## adsorbed O2 on β-Si3N4(10-10) with surface densities of 4.5 nm⁻² NH2 and 4.5 nm⁻² NH, coverage 0.76 per nm², reacted: split into O (on Si) and NOH2 (with NH2 from the surface, unbound), 1 O-O bond opened
rev-vdW-DF2//r2SCAN+rVV10 results
remark: not checked against measurements; other products may be lower
reactive adsorption energy relative to the gas-phase molecule (negative = exothermic): -0.57 eV

## SiH3(NiPr2)/bixbyite-In2O3(111) (clean surface), coverage 0.56 per nm², reacted: its Si on 1 O, rearranged, and in the adsorbate 1 Si-H bond opened and 1 N-H bond formed, and in the surface 1 In-O bond opened
RPBE-D3//r2SCAN+rVV10 results
remark: not checked against measurements; electrons probably enter the slab's conduction band, so it's sensitive to the cell and method; other products may be lower
reactive adsorption energy relative to the gas-phase molecule (negative = exothermic): -3.08 eV

## W(CO)6(ads) on clean Al(111), coverage 0.91 per nm², reacted: split into WC6O5 (on Al) and O (on Al), 1 C-O bond opened
vdW-DF2 results
remark: the same calculation in r2SCAN+rVV10 missed its lab check; other products may be lower
reactive adsorption energy relative to the gas-phase molecule (negative = exothermic): -3.02 eV

## GaEt3 adsorbed on fluorinated rutile TiO2(110), with 5.2 terminal F and 5.2 bridging F per nm², coverage 0.87 per nm², reacted: split into GaC4H10 (on F) and C2H5 (on F), 1 Ga-C bond opened
RPBE-D3//r2SCAN+rVV10 results
remark: not checked against measurements; a self-trapped state could be lower; the gap nearly closes, so it's sensitive to the cell and method; depends on the slab's thickness; the surface is metastable, as it has a lower form
reactive adsorption energy relative to the gas-phase molecule (negative = exothermic): -2.00 eV